DFT results

At the HSE06 hybrid DFT level, a (010) film of Ta₃Al (about 10 Å thick (on the ordered crystal's own axes)) shows an electronic density of states near the Fermi level (within about 0.2 eV) of 0.616 states/eV per atom. According to mBEEF, the (001) surface of Pt6Pd5Ga (Immm) (17.5 Å film) has an electronic density of states near the Fermi level (within about 0.2 eV) of 1.274 states/eV per atom. According to DFT (PBEsol), the tetragonal LaNi₂SnP (100) surface (No. 129) (10.6 Å film) has an electronic density of states near the Fermi level (within about 0.2 eV) of 0.664 states/eV per atom. At the SG4 level, the monoclinic Ta₅Pt (100) surface (No. 12) (14.4 Å film) shows an electronic density of states near the Fermi level (within about 0.2 eV) of 1.004 states/eV per atom. According to r²SCAN+SOC, the monoclinic Au₂Ag₃Zn₆ (100) surface (No. 12) (18.7 Å film) has an electronic density of states near the Fermi level (within about 0.2 eV) of 0.276 states/eV per atom. At the DFT (PBEsol) level, Cs2NaFeH6 (P-3m1) shows an electronic density of states near the Fermi level (within about 0.2 eV) of 0.664 states/eV per atom, a spin polarization P close to the Fermi level of -100 % and a maximum local spin moment of 0.919 μ_B. At the DFT-LDA level, the orthorhombic RuIrCo₄ (010) surface (No. 38) (7.8 Å film) shows an electronic density of states near the Fermi level (within about 0.2 eV) of 1.401 states/eV per atom, a spin polarization P close to the Fermi level of -36.41 % and a maximum local spin moment of 1.782 μ_B. At the DFT-LDA level, the hexagonal Mg₃NiIn₃Ge₂ (10-10) surface (No. 189) (6.3 Å film) shows an electronic density of states near the Fermi level (within about 0.2 eV) of 0.499 states/eV per atom. According to WC, hexagonal Co₃Al (No. 187) has an electronic density of states near the Fermi level (within about 0.2 eV) of 0.769 states/eV per atom, an average v_F of 3.117 10⁵ m/s, a spin polarization P close to the Fermi level of -25.96 % and a maximum local spin moment of 1.595 μ_B. At the rMS-RPBEl level, the monoclinic In₆P₂As₃Sb (110) surface (No. 10) (6.9 Å film) shows an electronic density of states near the Fermi level (within about 0.2 eV) of 0.317 states/eV per atom. According to r²SCAN+SOC, the tetragonal MgHfZrPd (110) surface (No. 99) (6.9 Å film) has an electronic density of states near the Fermi level (within about 0.2 eV) of 0.915 states/eV per atom. At the r2SCAN meta-GGA level, a (101) film of HfPt₂ (about 13 Å thick ({301} on the underlying tetragonal axes), with Pd for the outermost Pt) shows an electronic density of states near the Fermi level (within about 0.2 eV) of 0.399 states/eV per atom. According to mBEEF, the rhombohedral LaYSeS (11-20) surface (No. 160) (4.0 Å film) has an electronic density of states near the Fermi level (within about 0.2 eV) of 0.938 states/eV per atom. At the vdW-DF-cx level, the tetragonal Ca₃Ag₂ (100) surface (No. 127) (8.0 Å film) (remark: doubtful) shows an electronic density of states near the Fermi level (within about 0.2 eV) of 0.869 states/eV per atom. At the DFT (PBEsol) level, the monoclinic Ca₃Co₄Ga₂ (001) surface (No. 12) (7.7 Å film) (remark: doubtful) shows an electronic density of states near the Fermi level (within about 0.2 eV) of 0.932 states/eV per atom and a spin polarization P close to the Fermi level of -37.97 %. According to HSEsol, the orthorhombic TiMo₃ (010) surface (No. 65) (9.0 Å film) (remark: doubtful) has an electronic density of states near the Fermi level (within about 0.2 eV) of 0.811 states/eV per atom.